Simulation summary

formula & case & theory & remark & O 1s CLS vs. mean BE inside defect-free a-InGaZn4O7 [eV] \\
\hline
a-HfO2 on a-InGaZn4O7 & O atom (bonded to 3 Zn at 1.98 to 2.08 Å and 1 In at 2.15 Å; 2.9 Å from the defect's centre; 5.7 Å into the amorphous InGaZn4O7 from the interface) at an O vacancy (charge 0; 5.5 Å into the amorphous InGaZn4O7 from the interface) in a stack & HSE06 ΔSCF & atoms' shifts narrowly missed their lab check; one small model of the interface & -0.31 \\